Simulation summary

When Cl diffusion in bulk fcc Rh is calculated with r2SCAN (remark: this method missed its lab check), the migration barrier of the pair of substitutional Cl and a vacancy on Rh sites is 2.29 eV and the migration barrier of the Cl interstitial or interstitialcy is 1.36 eV.